DFT results

With r2SCAN, we obtain for TiGeO4 (F-43m) a highest zone-center phonon frequency of the computed cell of 1051 1/cm.
Calculations on H2AlCoO4 (Cm) with optPBE-vdW (remark: doubtful) yield a directional harmonic mean hole mass ⟨1/m_h*⟩⁻¹ of 4.705 m_e.
With TPSS, we obtain for ordered Cd0.25Hg0.75S0.25Se0.25Te0.5 (Cm) (remark: doubtful: it includes the strain energy of another functional's geometry) an E_f of -0.20 eV/atom.
Calculations on PtRhB2 (I-4m2) (at 1.5 GPa) with r2SCAN yield a dilatation ΔV/V of -0.815 %.